{"compound": "Mg(SO3F)2·H2O", "space_group": "P2/c", "method": "HSE06+D3", "ΔEf [eV atom⁻¹]": -1.7}
{"compound": "IrBa₅Ge₂", "space_group": "#69", "method": "r²SCAN", "ΔEf [eV atom⁻¹]": -0.5}
{"compound": "LuBiO4", "space_group": "P2/c", "method": "GGA-PBE", "ΔEf [eV atom⁻¹]": -2.0}
{"compound": "HfAuLiTe₃", "space_group": "#11", "method": "r²SCAN", "ΔEf [eV atom⁻¹]": -0.7}
{"compound": "SrPtPb3", "space_group": "I4mm", "method": "r²SCAN", "ΔEf [eV atom⁻¹]": -0.5}
{"compound": "Re₂CdLi₂N₆", "space_group": "#146", "method": "GGA-PBE", "ΔEf [eV atom⁻¹]": 0.0}
{"compound": "Ga₃CdLiSb₄", "space_group": "#23", "method": "r2SCAN+rVV10", "ΔEf [eV atom⁻¹]": -0.2}
{"compound": "Pb₁₁Ba₅F₃₂", "space_group": "#6", "method": "PBE0", "ΔEf [eV atom⁻¹]": -2.9}
{"compound": "TaN₂ (tantalum dinitride)", "space_group": "#12", "method": "r²SCAN", "ΔEf [eV atom⁻¹]": -1.0}
{"compound": "PtCo₂TiH", "space_group": "#123", "method": "r²SCAN", "ΔEf [eV atom⁻¹]": -0.3}
{"compound": "Rb₄Ge₉", "space_group": "#107", "method": "r²SCAN", "ΔEf [eV atom⁻¹]": -0.2}
{"compound": "NiK₂O₂", "space_group": "#71", "system": "NSP calculation", "method": "r2SCAN+rVV10", "ΔEf [eV atom⁻¹]": -1.3}
{"compound": "HgRb₃Br₅", "space_group": "#140", "method": "r2SCAN+rVV10", "ΔEf [eV atom⁻¹]": -1.5}
{"compound": "Co₂₁B₆Sb₂", "space_group": "#225", "method": "r²SCAN", "ΔEf [eV atom⁻¹]": -0.1}
{"compound": "tetragonal Ruddlesden-Popper Sr3Hf2O7", "space_group": "I4/mmm", "method": "GGA-PBE", "ΔEf [eV atom⁻¹]": -3.2}
{"compound": "Bi₂La", "space_group": "#58", "method": "r2SCAN+rVV10", "ΔEf [eV atom⁻¹]": -0.9}
{"compound": "Ir₂TiSi₂", "space_group": "#164", "method": "r²SCAN", "ΔEf [eV atom⁻¹]": -0.7}
{"compound": "BiAuK", "space_group": "#194", "method": "HSE", "ΔEf [eV atom⁻¹]": -0.3}
{"compound": "AlMg₂BiSe₅", "space_group": "#156", "method": "r²SCAN", "ΔEf [eV atom⁻¹]": -1.0}
{"compound": "GdBi2O4I", "space_group": "P4/mmm", "method": "GGA-PBE", "ΔEf [eV atom⁻¹]": -1.9}
{"compound": "AuBP₂", "space_group": "#138", "method": "r²SCAN", "ΔEf [eV atom⁻¹]": -0.3}
{"compound": "Pt₃KCsSe₄", "space_group": "#15", "method": "r2SCAN+rVV10", "ΔEf [eV atom⁻¹]": -0.8}
{"compound": "La₇Sb₃As₆", "space_group": "#225", "method": "r²SCAN", "ΔEf [eV atom⁻¹]": -1.4}
{"compound": "Zr₃Sc₃C₂S₄", "space_group": "#160", "method": "r²SCAN", "ΔEf [eV atom⁻¹]": -1.7}